{"formula": "ruthenium monosilicide", "sg": "C2/m", "xc": "DFT (PBEsol)", "density of states within about 0.2 eV of the Fermi level [states/eV per atom]": 0.942, "mean Fermi velocity [10⁵ m/s]": 3.011, "Drude plasma energy (mean over directions) [eV]": 4.774, "resistivity times mean free path, ρλ (mean over directions) [10⁻¹⁶ Ω m²]": 8.499}
{"formula": "RbSrMg4 intermetallic", "sg": "F-43m", "xc": "DFT (LDA)", "remark": "doubtful", "density of states within about 0.2 eV of the Fermi level [states/eV per atom]": 0.800}